Simulation summary

monoclinic Ag3 La2 Pt2 in C2/m by r²SCAN -> resistivity times mean free path along worst axis 31.3 ×10⁻¹⁶ Ω m²
tetragonal Al1 Mg1 in P4/mmm by r²SCAN -> resistivity times mean free path along worst axis 8.28 ×10⁻¹⁶ Ω m²
hexagonal Mo1 Sb2 Y6 in P6̄2m by r²SCAN+rVV10 -> resistivity times mean free path along worst axis 40.4 ×10⁻¹⁶ Ω m², spin polarisation of current -16 %
tetragonal Fe1 O6 Sr2 Zr1 in P4/mmm by r²SCAN+U -> resistivity times mean free path along worst axis 131 ×10⁻¹⁶ Ω m², spin polarisation of current 100 %
tetragonal La1 N1 Ni2 Si2 in I4/mmm by r²SCAN -> resistivity times mean free path along worst axis 21.8 ×10⁻¹⁶ Ω m²
Ca3MgAu2 in Immm by r²SCAN -> resistivity times mean free path along worst axis 39.6 ×10⁻¹⁶ Ω m²
tetragonal B1 Ir4 Mg2 Sc2 in I4/mmm by r²SCAN -> resistivity times mean free path along worst axis 49.7 ×10⁻¹⁶ Ω m²
orthorhombic Cu1 Ge4 Ir1 La2 in Amm2 by r²SCAN -> resistivity times mean free path along worst axis 56.1 ×10⁻¹⁶ Ω m²
V3W3Si2 in R32 by r²SCAN -> resistivity times mean free path along worst axis 18.3 ×10⁻¹⁶ Ω m²
MnRh2Zn6 in C2/m by r²SCAN -> resistivity times mean free path along worst axis 24.7 ×10⁻¹⁶ Ω m²
rhombohedral Ag1 Ni1 Pt2 in R3̄m by r²SCAN -> resistivity times mean free path along worst axis 12.3 ×10⁻¹⁶ Ω m², spin polarisation of current 12 %
tetragonal Co1 Si1 Sr1 in P4/nmm by r²SCAN+rVV10 -> resistivity times mean free path along worst axis 21.9 ×10⁻¹⁶ Ω m²
Cr8P5 in Amm2 by r²SCAN -> resistivity times mean free path along worst axis 112 ×10⁻¹⁶ Ω m²
Cu2AgAu2Ga2 in C2/m by r²SCAN -> resistivity times mean free path along worst axis 13.8 ×10⁻¹⁶ Ω m²
tetragonal Ca5 Ge2 Si1 in I4/mcm by r²SCAN -> resistivity times mean free path along worst axis 191 ×10⁻¹⁶ Ω m²
tetragonal As1 Sb4 Sc5 in I4/mmm by r²SCAN -> resistivity times mean free path along worst axis 63.1 ×10⁻¹⁶ Ω m²
trigonal Au2 Ga2 Mg1 Sc1 in P3̄m1 by r²SCAN -> resistivity times mean free path along worst axis 15.5 ×10⁻¹⁶ Ω m²
orthorhombic Cu1 Sc1 Zn1 in Amm2 by r²SCAN -> resistivity times mean free path along worst axis 28.1 ×10⁻¹⁶ Ω m²
triclinic Co3 Ir6 Ni2 in P1̄ by r²SCAN -> resistivity times mean free path along worst axis 18.5 ×10⁻¹⁶ Ω m²
orthorhombic Ag2 Ca5 Pd2 in Cmce by r²SCAN -> resistivity times mean free path along worst axis 26.0 ×10⁻¹⁶ Ω m²
FeCoZnGe in I-4m2 by r²SCAN -> resistivity times mean free path along worst axis 28.4 ×10⁻¹⁶ Ω m²
tetragonal In1 La2 O1 Sr1 in P4/mmm by r²SCAN+rVV10 -> resistivity times mean free path along worst axis 35.4 ×10⁻¹⁶ Ω m²
trigonal Hf1 Sb4 Zr3 in P3m1 by r²SCAN -> resistivity times mean free path along worst axis 43.4 ×10⁻¹⁶ Ω m²
Cr3PtB3 in Cmcm by r²SCAN -> resistivity times mean free path along worst axis 80.5 ×10⁻¹⁶ Ω m²
tetragonal Au1 Ga7 Sr2 in P4mm by r²SCAN -> resistivity times mean free path along worst axis 32.6 ×10⁻¹⁶ Ω m²
tetragonal Al1 Na1 Si1 in P4/nmm by r²SCAN -> resistivity times mean free path along worst axis 985 ×10⁻¹⁶ Ω m²
rhombohedral Ca2 Ir3 Mn1 in R3̄m by r²SCAN -> resistivity times mean free path along worst axis 22.8 ×10⁻¹⁶ Ω m²
orthorhombic Au1 La1 Si1 in Immm by r²SCAN -> resistivity times mean free path along worst axis 45.6 ×10⁻¹⁶ Ω m²
hexagonal Cu1 Ge1 Sc1 in P6₃mc by r²SCAN -> resistivity times mean free path along worst axis 130 ×10⁻¹⁶ Ω m²
Ir2Sn3 in P63/mmc by r²SCAN -> resistivity times mean free path along worst axis 37.1 ×10⁻¹⁶ Ω m²
tetragonal Al15 Au1 Cu4 La5 in I4mm by r²SCAN -> resistivity times mean free path along worst axis 30.4 ×10⁻¹⁶ Ω m²
tetragonal Mg1 Mo1 Pt2 in P4/mmm by r²SCAN -> resistivity times mean free path along worst axis 12.6 ×10⁻¹⁶ Ω m²